Computed values

| Formula | Space group | Case | Method | Remark | Result |
|---|---|---|---|---|---|
| CuH<sub>4</sub>WNTe<sub>4</sub> | I-4 | - | rev-vdW-DF2 | doubtful | average electron effective mass 0.75 m_e |
| Hf<sub>3</sub>VO<sub>8</sub> | R-3m | - | DFT (r2SCAN) | - | enthalpy of formation -3.4 eV atom⁻¹ |
| MgHg<sub>3</sub>S<sub>4</sub> | P-43m | - | DFT (LDA) | without LO-TO splitting | highest-frequency Γ mode without LO–TO splitting 346 1/cm |
| SrRh<sub>2</sub>O<sub>6</sub> | P-31m | - | DFT (r2SCAN) | doubtful | enthalpy of formation -1.3 eV atom⁻¹ |
| InGa6As6Sb | R3m | at 4 GPa | DFT-PBEsol | - | volume per atom 23 Å3/atom |
| Pb4SnSe2Te3 | R3m | - | HSEsol | - | calculated lowest direct bandgap 0.678 eV |
| Sn2CdZnSe4 | I-42m | - | DFT (r2SCAN) | doubtful | harmonic mean of the directional hole effective masses 0.531 m_e |
| CrPSiO | Pmc21 | spins up-up-down-down | hybrid DFT (HSE06) | - | largest single-site spin moment (m<sub>max</sub>) 4.000 μB |
| La<sub>3</sub>Cu<sub>3</sub>Sb<sub>4</sub> | I-43d | +1.5% (110) biaxial strain | DFT-PBEsol | - | strong optical absorption onset E<sub>onset</sub> at 10 μm⁻¹ 1.095 eV; reflectivity R(λ = 589 nm) 54.42 %; refractive index at a wavelength of 589 nm 4.413; extinction coefficient at 589 nm 3.070; refractive index at a wavelength of 193 nm 1.184; extinction coefficient at 193 nm 2.232 |
| Ta<sub>8</sub>Mo | I4/mmm | - | DFT-PBEsol | - | lowest Γ-point phonon frequency excluding acoustic modes (imaginary reported as negative) 80.96 1/cm |
| MgSnSi<sub>2</sub>O<sub>7</sub> | C2 | - | DFT (LDA) | doubtful: it includes the strain energy of another functional's geometry | enthalpy of formation -2.8 eV atom⁻¹ |
| PbBe<sub>2</sub>ZnSe<sub>4</sub> | Pm | - | DFT (r2SCAN) | - | mass per unit volume 5.605 g/cm3; mean nearest-neighbor separation 2.354 Å; cell length a 6.821 Å; cell parameter along the b axis 3.849 Å; unit-cell parameter c 6.901 Å; conventional unit cell angle β 97.36 degrees |
| Hf<sub>3</sub>TiCr<sub>2</sub>Si<sub>4</sub> | Amm2 | -1% strain applied along the [100] axis | DFT-PBEsol | - | volume per atom 15 Å3/atom |
| K<sub>2</sub>LiTiCl<sub>6</sub> | P-3m1 | - | PBEsol+SOC | - | largest single-site spin moment (m<sub>max</sub>) 0.855 μB; maximum on-site orbital magnetic moment (absolute value) 0.058 μB |
| PtSn<sub>2</sub>Nb<sub>2</sub>S<sub>10</sub> | P-3m1 | pressurized to 2 GPa | DFT (LDA) | - | average DOS within approximately ±0.4 eV of the Fermi level 0.272 states/eV per atom |
| Pb<sub>5</sub>SO<sub>8</sub> | P2<sub>1</sub>/c | -2% (001) biaxial strain | HSEsol+SOC | - | calculated band gap 3.1 eV |